Simulation summary

compound; system; method; remark; result
Si(100)-(2×1), with one H on each dimer atom; etch step (*Si)2(*SiH)SiH + Br2(g) → (*Si)2(*SiH)SiBr + HBr(g) (Br2 replacing H), 1.18 nm² cell; r2SCAN+rVV10; other bonds change too; ZPVE correction to ΔE_rxn (separated products relative to separated reactants) -0.04 eV
otherwise passivated Si(110):H surface; "reaction SiH2CH3* + H* → SiH2* + CH4(g) (elimination from an adsorbed fragment; the group's CH3 leaves with the other site's H) at two bonded surface atoms (Ge-SiH2CH3 and Ge-H), periodic cell with a 1.25 nm² cross section"; r2SCAN+rVV10; the path's product lies well above the lowest; zero-point correction to the reaction energy (to the separated products) 0.01 eV